Calculated properties

MACE-MPA-0 (machine-learned potential) run on Hg2MgSTe2 [Imm2], +2% uniaxial strain along [100] finished: lowest zone-center optical phonon frequency (negative if imaginary) = 18.57 cm-1
GFN1-xTB (tight binding) run on SiGe [R-3m], +2% biaxial strain in the (10-10) plane finished: lowest zone-center optical phonon frequency (negative if imaginary) = 74.00 cm-1